First-principles data

DFT (PBE) run on NiAs-type MnSb (P63/mmc), ferromagnetic finished: density of states within about 0.4 eV of the Fermi level = 0.692 states/eV per atom, spin polarisation near the Fermi level = -16.61 %, largest spin moment on one atom = 3.125 μB [expt.: MnSb (P63/mmc): ordered moment = 3.3 μB (powder, for Mn, 293 K, form factor extrapolated to H = 0, neutron diffraction)]
r2SCAN meta-GGA run on chromium vanadium selenide (CrVSe4) (Imma), under 2 GPa pressure finished: density of states within about 0.4 eV of the Fermi level = 0.522 states/eV per atom, spin polarisation near the Fermi level = 64.37 %, largest spin moment on one atom = 2.699 μB
DFT (PBEsol) run on barium zirconium niobium oxide (Ba3ZrNb2O9) (P4/mmm) finished: density of states within about 0.4 eV of the Fermi level = 0.177 states/eV per atom
DFT (PBE) run on In2CO (P4/mmm) finished: density of states within about 0.4 eV of the Fermi level = 0.160 states/eV per atom, energy relative to the R-3m order = -52.51 meV/atom
DFT (PBE) run on niobium tantalum vanadium oxide (NbTaV2O8) (Pm), +1.5% (001) biaxial strain finished: density of states within about 0.4 eV of the Fermi level = 0.400 states/eV per atom, spin polarisation near the Fermi level = 76.29 %, largest spin moment on one atom = 1.803 μB, energy relative to the unstrained cell = 3.981 meV/atom, mean in-plane stress, positive in tension = 3.844 GPa
r²SCAN+rVV10 run on tantalum ruthenium nitride (Ta5RuN6) (R3), under 6 GPa pressure finished: density of states within about 0.4 eV of the Fermi level = 0.355 states/eV per atom
rev-vdW-DF2 run on LaRu4P12 (Im-3), +1% uniaxial strain along [001], other dimensions held finished: density of states within about 0.4 eV of the Fermi level = 0.215 states/eV per atom
DFT (PBEsol) run on chromium niobium sulfide (CrNbS4) (Cmmm), ferromagnetic finished: density of states within about 0.4 eV of the Fermi level = 0.525 states/eV per atom, spin polarisation near the Fermi level = 26.80 %, largest spin moment on one atom = 2.119 μB
DFT (PBEsol) run on strontium lanthanum gold silicide (SrLaAuSi3) (Amm2) (remark: doubtful) finished: density of states within about 0.4 eV of the Fermi level = 0.427 states/eV per atom
DFT (PBEsol) run on HfTi7Si8 (Pm), +1% uniaxial strain along [010] finished: density of states within about 0.4 eV of the Fermi level = 0.387 states/eV per atom, energy relative to the unstrained cell = 0.869 meV/atom, uniaxial stress, positive in tension = 2.091 GPa
WC run on Ca-Mg-Nb compound CaMg14Nb (P-6m2), -1.6% (0001) biaxial strain finished: density of states within about 0.4 eV of the Fermi level = 0.608 states/eV per atom
DFT (PBE) run on zirconium titanium vanadium nitride (ZrTi3V2N6) (Pmm2), +1.6% (001) biaxial strain finished: density of states within about 0.4 eV of the Fermi level = 0.601 states/eV per atom
rev-vdW-DF2 run on WMo3SeTe7 (Pm), +0.8% (001) biaxial strain finished: density of states within about 0.4 eV of the Fermi level = 0.357 states/eV per atom, mean in-plane stress, positive in tension = 1.090 GPa
DFT (PBE) run on titanium vanadium oxide (TiVO4) (Pmmm), -0.5% (001) biaxial strain finished: density of states within about 0.4 eV of the Fermi level = 0.385 states/eV per atom, spin polarisation near the Fermi level = 91.34 %, largest spin moment on one atom = 1.030 μB, energy relative to the unstrained cell = 1.045 meV/atom, mean in-plane stress, positive in tension = -2.885 GPa
DFT-LDA run on Mo-Cu compound MoCu5 (R-3c), +1.5% (0001) biaxial strain finished: density of states within about 0.4 eV of the Fermi level = 0.785 states/eV per atom, energy relative to the unstrained cell = 5.219 meV/atom, mean in-plane stress, positive in tension = 4.662 GPa
DFT (PBEsol) run on NbSiC2 (Pm), +3.6% (001) biaxial strain (remark: doubtful: the average over energy may be far from the value at the Fermi level itself, and can even change the other way) finished: density of states within about 0.4 eV of the Fermi level = 0.334 states/eV per atom